Simulation summary

Q: What does r2SCAN give for Nb5Te4 in I4/m?
A: The DOS within ~0.2 eV of E_F is 0.576 states/eV per atom.

Q: What does LDA give for HfTiGe in I4/mmm?
A: The DOS within ~0.2 eV of E_F is 0.905 states/eV per atom.

Q: What does PBEsol give for the orthorhombic Y2PdGe (010) surface in Amm2 (film 11.6 angstroms in thickness)?
A: The DOS within ~0.2 eV of E_F is 0.786 states/eV per atom.

Task: estimate the PBEsol result for the orthorhombic TiMoAl2 (010) surface in Imm2 (film 6.3 angstroms in thickness) (remark: doubtful: the average over energy may be far from the value at the Fermi level itself, and can even change the other way).
Answer: DOS within ~0.2 eV of E_F 0.749 states/eV per atom

Q: What does r2SCAN give for the tetragonal Y3CuZn2 (101) surface in P4/mmm (film 13.2 angstroms in thickness)?
A: The DOS within ~0.2 eV of E_F is 0.816 states/eV per atom.

Q: What does PBEsol give for the monoclinic Sr2Pd2Bi3 (100) surface in C2/m (film 15.9 angstroms in thickness)?
A: The DOS within ~0.2 eV of E_F is 0.387 states/eV per atom.

Task: estimate the optB86b-vdW result for the Ni3Ti-type TiPt3 (0001) surface (film 11.2 angstroms in thickness).
Answer: DOS within ~0.2 eV of E_F 0.591 states/eV per atom

Task: estimate the r2SCAN+rVV10 result for the Cu3Au-type Mn3Sb (111) surface (film 4.3 angstroms in thickness).
Answer: DOS within ~0.2 eV of E_F 0.765 states/eV per atom, spin polarization around the Fermi energy -52.87 % and maximum local spin moment 4.104 μB

Q: What does HSE06 give for the cubic BaIr2 (001) surface in P4_332 (film 10.0 angstroms in thickness)?
A: The DOS within ~0.2 eV of E_F is 0.402 states/eV per atom.

Q: What does PBEsol give for Ag2Zn3Ga2 in C2/m (remark: doubtful: it relaxed to a cell whose proportions differ from the given one's by over 8%)?
A: The DOS within ~0.2 eV of E_F is 0.309 states/eV per atom.

Task: estimate the HSE06 result for the trigonal La3In2Ga (10-10) surface in P-3m1 (film 18.8 angstroms in thickness).
Answer: DOS within ~0.2 eV of E_F 0.369 states/eV per atom

Q: What does r2SCAN give for the (11-20) surface of CoCu6Al in R-3m (10.1 Å film)?
A: The DOS within ~0.2 eV of E_F is 0.379 states/eV per atom and the maximum local spin moment is 1.926 μB.

Q: What does PBEsol+U give for the (100) facet of vanadium dioxide(R) (film 6.8 angstroms in thickness)?
A: The DOS within ~0.2 eV of E_F is 0.241 states/eV per atom, the spin polarization around the Fermi energy is 100 % and the maximum local spin moment is 1.676 μB.

Q: What does r2SCAN+SOC give for the tetragonal MoAl (100) surface in P4/nmm (film 6.4 angstroms in thickness)?
A: The DOS within ~0.2 eV of E_F is 0.831 states/eV per atom.

Q: What does HSE03 give for the tetragonal SrMgZn (100) surface in P4/nmm (film 9.0 angstroms in thickness) (remark: doubtful)?
A: The DOS within ~0.2 eV of E_F is 0.698 states/eV per atom.

Q: What does r2SCAN give for the trigonal ordered NbW0.5Mo0.5C2 (11-20) surface in P3m1 (film 7.4 angstroms in thickness)?
A: The DOS within ~0.2 eV of E_F is 0.523 states/eV per atom.